DFT results

DFT-PBEsol predicts that cubic perovskite rubidium trifluorozincate (Pm-3m, no. 221) has a highest zone-center phonon frequency of the computed cell of 486.9 cm^-1.

HSEsol gives tetragonal Al3As2Sb (I-4m2, no. 119) a calculated E_gap of 1.68 eV.

DFT-r2SCAN predicts that monoclinic Pt6CdAg3 (Pm, no. 6) (under biaxial strain of +0.75% in the (010) plane) has a calculated E_gap of 0.00 eV.

r²SCAN+rVV10 predicts that hexagonal Hf2N2Se (P63/mmc, no. 194) (under biaxial strain of -0.75% in the (0001) plane) has a calculated lowest direct band-gap energy E_dir of 2.239 eV.

DFT-PBEsol gives tetragonal NbAuAl2 (P4/mmm, no. 123) ((100) biaxial strain, ε_∥ = +2%, ε_⊥ = 0) (remark: without LO-TO splitting) a highest phonon wavenumber at q = 0 (without LO–TO splitting) of 311 cm^-1.

DFT-r2SCAN gives triclinic K2InBiIBr5 (P1, no. 1) a V/N of 40.3 Å^3/atom.

optB88-vdW predicts that tetragonal Zn2SSe (P-4m2, no. 115) (under biaxial strain of +1.6% in the (001) plane) has an energy difference ΔE with respect to the unstrained lattice of 2.294 meV atom⁻¹ and an average in-plane normal stress (+ tensile, − compressive) of 1.195 GPa.

DFT-PBEsol gives orthorhombic SnSi3 (Imm2, no. 44) (uniaxial strain ∥ [001]: +0.8%) a V/N of 23.3 Å^3/atom.

PET-OMAD-S (machine-learned potential) gives monoclinic LaInSe3 (P21/m, no. 11) (remark: without LO-TO splitting) a highest phonon wavenumber at q = 0 (without LO–TO splitting) of 178 cm^-1.

DFT-r2SCAN gives tetragonal YTi2Mn3 (P4/mmm, no. 123) (remark: doubtful) a net magnetic moment μ of 1.17 μB/atom.

DFT-HSE06 predicts that Cs5AuCl4 (I4/mmm) (on the lattice of Cs5AuBr4) has a calculated lowest direct band-gap energy E_dir of 3.280 eV.

BEEF-vdW gives cubic antiperovskite Ca3SiO a highest zone-center phonon frequency of the computed cell of 380.3 cm^-1.

DFT (LDA) gives trigonal ZrSn2O6 (P-31m, no. 162) an elastic stiffness coefficient c33 of 231.9 GPa, an elastic stiffness coefficient c44 of 134.5 GPa, a Poisson's ratio (Voigt–Reuss–Hill average) of 0.294, a longitudinal sound velocity v_l (polycrystalline) of 7.214 km/s, a S-wave velocity of the polycrystalline material of 3.896 km/s and a θ_D^el of 565.2 K.

r²SCAN+rVV10 predicts that orthorhombic iron(IV) fluoride (FeF4) (Cmmm, no. 65) (uniaxially strained by +1.5% along [100], zero transverse strain) (remark: not the ground state) has a net magnetic moment μ of 0.00 μB/atom.

PET-OMat-S (machine-learned potential) predicts that tetragonal Ti3Mn2Fe (P4/mmm, no. 123) (under biaxial strain of -3% in the (001) plane) (remark: without LO-TO splitting) has a highest phonon wavenumber at q = 0 (without LO–TO splitting) of 322 cm^-1.

PBEsol+DMFT gives Ba2LaRuO6 (R-3) (+2% uniaxial strain along [11-20], other dimensions held) (remark: not the ground state) a calculated E_gap of 1.22 eV.

DFT-HSE06 predicts that rhombohedral ZnHgGe2O6 (R3, no. 146) has a calculated E_gap of 2.46 eV.

DFT-PBEsol predicts that LiYTe2 (P-3m1) has an enthalpy of formation of -1.32 eV atom⁻¹.

r²SCAN+D3(BJ) gives MgAu2O4 (I41/a) (remark: doubtful: it includes the strain energy of another functional's geometry) an enthalpy of formation of -0.99 eV atom⁻¹.

As measured, unstrained CaSb2O6 (layered structure, P-31m) has a band gap of 3.6 eV. DFT-HSE06 gives monoclinic calcium metaantimonate (CaSb2O6) (C2/m, no. 12) (constrained to the CaV2O6 lattice) a calculated E_gap of 3.53 eV.

DSH predicts that monoclinic K2AuCuS2 (C2/m, no. 12) has a calculated E_gap of 3.47 eV.

SG4 gives cubic Ca6Si2O (Fm-3m, no. 225) a shear modulus (VRH average) of 40.99 GPa, an aggregate Young's modulus Y (VRH) of 95.22 GPa, an elastic stiffness coefficient c11 of 95.54 GPa, an elastic stiffness coefficient c12 of 22.54 GPa, an elastic stiffness coefficient c44 of 44.29 GPa and a Poisson's ratio (Voigt–Reuss–Hill average) of 0.162.

PET-OMat-S+D3(BJ) (machine-learned potential) predicts that ClF (P21/c) (remark: doubtful: it relaxed to a cell whose proportions differ from the given one's by over 8%) has a lowest Γ-point phonon frequency excluding acoustic modes (imaginary reported as negative) of 40.25 cm^-1.

DFT-r2SCAN predicts that tetragonal TmBi2O4Br (P4/mmm, no. 123) (under biaxial strain of -1.5% in the (001) plane) has a DOS near E_F (about ±0.2 eV) of 0.643 states/eV per atom, a degree of spin polarisation around E_F of -100 %, a largest atomic spin magnetic moment of 1.918 μB, an energy difference ΔE with respect to the unstrained lattice of 5.922 meV atom⁻¹ and an average in-plane normal stress (+ tensile, − compressive) of -3.791 GPa.

DFT-HSE06 gives B3PAsSb (P3m1) an electron band mass of 0.29 m_e.

HSE12s+SOC gives monoclinic Nb5Hf (C2/m, no. 12) a V/N of 18.6 Å^3/atom.

HISS+SOC predicts that tetragonal Nb2VZn (P4/mmm, no. 123) has a DOS near E_F (about ±0.2 eV) of 0.651 states/eV per atom and an average electron speed at the Fermi level of 3.608 10⁵ m/s.

DFT-HSE06 predicts that PbSi6C7 (I-4m2) has a calculated E_gap of 1.52 eV.

PET-OMat-S (machine-learned potential) gives YPt3Ga4 (P4/mmm) a shear modulus (VRH average) of 18.45 GPa, an aggregate Young's modulus Y (VRH) of 52.49 GPa, an elastic stiffness coefficient c11 of 121.5 GPa, an elastic stiffness coefficient c12 of 102.9 GPa, an elastic stiffness coefficient c13 of 108.0 GPa and an elastic stiffness coefficient c33 of 152.0 GPa.

r²SCAN+D4 predicts that tetragonal RbKH2Cl4 (I422, no. 97) has an enthalpy of formation of -1.48 eV atom⁻¹.

DFT-PBEsol predicts that tetragonal CdZnSi2P4 (I-4, no. 82) has an electron band mass of 0.46 m_e.

DFT-PBEsol gives orthorhombic TiCuB (Cmcm, no. 63) a DOS near E_F (about ±0.2 eV) of 0.348 states/eV per atom, a shear modulus (VRH average) of 140.5 GPa, an aggregate Young's modulus Y (VRH) of 340.7 GPa, a Poisson's ratio (Voigt–Reuss–Hill average) of 0.212, a longitudinal sound velocity v_l (polycrystalline) of 7.770 km/s and a S-wave velocity of the polycrystalline material of 4.696 km/s.